Computed values

- YHf2N3(10-13) slab in P-3m1, No. 164: r2SCAN work function 2.46 eV
- HfZr4N6(001) slab in Cmcm, No. 63: r2SCAN work function 4.00 eV
- Ca3Lu2Ge5 in Pnma, (210) surface: r2SCAN work function 3.49 eV
- Ti3Ru6AlSi2 in Immm, (010) surface: r2SCAN work function 4.45 eV